Simulation summary

crystal & space group & case & method & areal ballistic conductance for transport normal to the (001) plane [×10¹⁵ S/m²] & areal ballistic conductance for transport normal to the (100) plane [×10¹⁵ S/m²] & areal ballistic conductance for transport normal to the (010) plane [×10¹⁵ S/m²] & areal ballistic conductance for transport normal to the (110) plane [×10¹⁵ S/m²] & areal ballistic conductance for transport normal to the (101) plane [×10¹⁵ S/m²] & areal ballistic conductance for transport normal to the (011) plane [×10¹⁵ S/m²] \\
\hline
LuIrSi & Pnma & r2SCAN structure, axes b < a < c & LAK & 0.216 & 0.170 & 0.252 & 0.233 & 0.205 & 0.259 \\